Simulation summary

CuO (copper oxide) in P4_2/mmc, (101) surface plane, 7.6 Å thick film by PBEsol -> density of states N(E) averaged over approximately E_F ± 0.2 eV 0.689 states/eV per atom